Relaxed structures from a DFT study of W substituting for Si at the coincidence interface of Si-terminated CoSi2(111) with Ta-terminated WC-type TaN(0001)

They can include metastable forms and reference structures, such as a clean host or a free molecule. Learned potentials proposed many of the starting structures, and made any amorphous part.

A slab (Co35N36Si69Ta48W), relaxed in r2SCAN with the first 45 atoms held:
189
Lattice="9.3964 3.255 0 -7.5171 6.51 0 0 0 37.41" pbc="T T F"
N -0.974 2.744 13.722
N -3.788 3.32 13.722
N 6.529 3.841 13.749
N 0.934 4.908 13.749
N -1.882 5.469 13.722
N -4.71 6.039 13.749
N -0.03 0.044 13.817
N 4.682 1.687 13.768
N 1.865 2.205 13.768
N 3.722 4.386 13.768
N 2.799 7.108 13.817
N -0.016 7.635 13.817
Ta -1.312 1.146 15.223
Ta 0.571 3.227 15.17
Ta -2.215 3.844 15.227
Ta -5.002 4.412 15.223
Ta 5.255 4.995 15.17
Ta -0.329 5.974 15.223
Ta -3.073 6.565 15.17
Ta 1.574 0.55 15.258
Ta 6.261 2.263 15.258
Ta 3.423 2.759 15.314
Ta 2.434 5.465 15.258
Ta 1.544 8.184 15.473
Si -0.207 0.553 17.38
Si 5.188 3.728 17.352
Si 1.702 3.803 17.352
Si 3.328 7.006 17.38
Si -0.368 7.228 17.38
Si -4.138 7.257 17.352
Si -2.215 3.844 17.686
Co -0.345 2.753 17.779
Co 7.234 2.831 17.846
Co -5.937 5.933 17.846
Co -2.204 6.009 17.779
Co 1.456 6.023 17.846
Co 5.302 6.026 17.779
Co 3.423 2.759 18.279
Si 1.526 1.652 18.813
Si -0.294 4.922 18.784
Si 7.155 4.897 18.784
Si -4.108 4.968 18.784
Si 3.413 4.956 18.813
Si -2.187 8.18 18.813
Si 1.544 8.184 18.778
Ta 1.543 0.589 6.506
Ta -1.275 1.131 6.505
Ta 6.243 2.217 6.506
Ta 3.423 2.76 6.504
Ta 0.604 3.302 6.502
Ta -2.215 3.845 6.5
Ta -5.035 4.388 6.505
Ta 5.302 4.929 6.502
Ta 2.483 5.473 6.506
Ta -0.335 6.016 6.505
Ta -3.155 6.558 6.502
Ta 1.544 8.185 6.511
N -0.022 0.045 7.985
N 4.677 1.676 7.98
N 1.858 2.216 7.98
N -0.962 2.758 7.977
N -3.782 3.303 7.977
N 6.555 3.844 7.98
N 3.735 4.387 7.98
N 0.918 4.93 7.98
N -1.901 5.473 7.977
N -4.721 6.015 7.98
N 2.795 7.101 7.985
N -0.02 7.643 7.985
Ta 1.543 0.589 9.412
Ta -1.275 1.13 9.409
Ta 6.243 2.216 9.412
Ta 3.423 2.759 9.409
Ta 0.605 3.301 9.405
Ta -2.215 3.844 9.401
Ta -5.036 4.388 9.409
Ta 5.301 4.929 9.405
Ta 2.483 5.473 9.412
Ta -0.334 6.016 9.409
Ta -3.154 6.558 9.405
Ta 1.544 8.184 9.424
N -0.024 0.041 10.88
N 4.678 1.679 10.866
N 1.86 2.213 10.866
N -0.964 2.755 10.857
N -3.784 3.306 10.857
N 6.554 3.842 10.863
N 3.732 4.386 10.866
N 0.92 4.93 10.862
N -1.897 5.473 10.857
N -4.722 6.017 10.863
N 2.793 7.104 10.88
N -0.017 7.643 10.88
Ta 1.541 0.589 12.331
Ta -1.28 1.123 12.32
Ta 6.244 2.214 12.331
Ta 3.423 2.759 12.331
Ta 0.607 3.297 12.304
Ta -2.215 3.844 12.299
Ta -5.039 4.396 12.32
Ta 5.297 4.929 12.304
Ta 2.485 5.475 12.331
Ta -0.325 6.014 12.321
Ta -3.152 6.562 12.304
Ta 1.544 8.184 12.376
Si -0.34 2.748 20.259
Si 7.189 2.764 20.269
Si -5.971 6.007 20.269
Si -2.201 6.015 20.258
Si 1.539 6.018 20.269
Si 5.297 6.025 20.258
Si 3.425 2.759 20.473
Co -4.085 4.935 21.029
Co -0.334 4.92 21.029
Co 7.173 4.934 21.028
Co 1.545 8.185 21.038
Co 1.508 1.655 21.073
Co 3.425 4.971 21.072
Co -2.178 8.163 21.072
Si -0.366 0.579 21.846
Si -2.214 3.844 21.826
Si -0.311 7.079 21.846
Si 3.429 7.131 21.846
Si 1.538 3.848 21.851
Si 5.308 3.849 21.851
Si -4.093 7.092 21.851
Si -4.087 4.938 23.344
Si -0.327 4.923 23.344
Si 7.177 4.929 23.343
Si 1.546 1.671 23.38
Si 3.425 4.935 23.38
Si -2.205 8.184 23.38
Si 1.548 8.185 23.362
Co -0.347 0.594 24.138
Co -2.211 3.844 24.111
Co 1.549 3.842 24.148
Co 5.303 3.844 24.147
Co -4.088 7.102 24.149
Co -0.327 7.084 24.138
Co 3.438 7.112 24.139
Si 7.18 2.746 24.892
Si -0.321 2.754 24.91
Si 3.427 2.759 24.919
Si -5.979 6.026 24.893
Si -2.212 6.026 24.91
Si 1.56 6.017 24.893
Si 5.296 6.007 24.911
Si -2.21 3.844 26.314
Si -0.338 0.599 26.433
Si 1.561 3.821 26.443
Si 5.285 3.846 26.442
Si -4.073 7.118 26.443
Si -0.332 7.083 26.433
Si 3.445 7.104 26.433
Co 7.171 2.711 27.198
Co -0.352 2.774 27.237
Co 3.43 2.759 27.244
Co -2.211 5.986 27.238
Co 1.601 6.021 27.199
Co 5.333 6.026 27.238
Co -5.997 6.054 27.2
Si 7.185 4.77 27.924
Si -4.221 5.009 27.926
Si -0.191 5.007 27.925
Si 1.547 1.688 28.017
Si 3.445 4.924 28.018
Si -2.218 8.173 28.016
Si 1.551 8.183 27.974
W -2.204 3.841 28.86
Si 7.183 2.759 29.534
Si -5.959 6.018 29.535
Si 1.555 6.007 29.534
Si -0.2 2.689 29.645
Si 3.431 2.758 29.555
Si 5.185 5.941 29.642
Si -2.212 6.159 29.64
Co 7.192 4.913 30.25
Co 1.553 8.183 30.249
Co 1.573 1.657 30.343
Co -4.098 4.933 30.254
Co -0.316 4.939 30.252
Co 3.408 4.917 30.344
Co -2.203 8.209 30.342
Si -0.341 0.533 30.949
Si -0.273 7.115 30.948
Si 5.327 3.817 30.994
Si 1.566 3.871 30.997
Si -4.117 7.098 30.997
Si 3.39 7.138 30.951
